Simulation summary

rev-vdW-DF2 run on atomic C adsorbed on Si/Ti-terminated Ti5Si3(0001) (remark: the program warned about an electronic state; an adsorbed atom has sunk below the surface) finished: adsorption-induced work function shift Δφ for a surface area of 1.44 nm² per adsorbate = 0.02 eV, highest harmonic wavenumber of the adsorbate = 566 cm^-1